Task: estimate the rev-vdW-DF2//r2SCAN+rVV10 result for the etch reaction PbF2(s) + 2 CH3OH(g) → Pb(OCH3)2(g) + 2 HF(g) of bulk crystalline PbF2 (Fm-3m) (remark: only r2SCAN+rVV10 has a lab check's verdict).
Answer: overall reaction energy per atom removed 3.22 eV

Task: estimate the ωB97M-V//r2SCAN+rVV10 result for the reaction Cu* + Cl* + SMe2(g) → Cu vacancy + CuCl(SMe2)(g) at a top Cu atom (originally bonded to 3 Cl) on CuCl(110) (1.60 nm² cell) (remark: not checked against measurements; the whole slab distorted, so it may not be the real surface).
Answer: overall reaction energy per atom removed 1.02 eV

Q: What does rev-vdW-DF2//r2SCAN+rVV10 give for the reaction Ni* + 2 Cl* + HNMe2(g) → NiCl(NMe2)(g) + HCl(g) at the added Ni atom (originally bonded to 4 Cl) on NiCl2(10-14) with one added NiCl2 unit (1.44 nm² cell) (remark: r2SCAN+rVV10 missed its lab check on which materials etch; its electronic state is in doubt)?
A: The overall reaction energy per atom removed is 1.59 eV.

Task: estimate the RPBE//r2SCAN+rVV10 result for the reaction Zr* + 4 CH3COOH(g) → Zr vacancy holding 4 H + Zr(CH3COO)4(g) at a top Zr atom (originally bonded to 6 O) on clean m-ZrO2(-111) (1.33 nm² cell) (remark: r2SCAN+rVV10 missed its lab check on which materials etch).
Answer: overall reaction energy per atom removed -1.24 eV